Computed values

Formula & Space group & System & Method & Remark & Defect density required to reduce the lattice thermal conductivity by 10% at 300 K [per cm³] & Defect density required to reduce the lattice thermal conductivity by 50% at 300 K [per cm³] \\
\hline
4H-SiC & P63mc & Li on Si's site, 4H polytype, quasi-cubic (k) Si site, charge -3, no free-carrier scattering, averaged over directions & PBEsol (partly with r2SCAN force constants) + T-matrix and Boltzmann transport & the same calculation in r2SCAN missed its lab check on dopants that give free carriers; the defect's scattering is probably a little low & 1.4e+19 & 2e+20 \\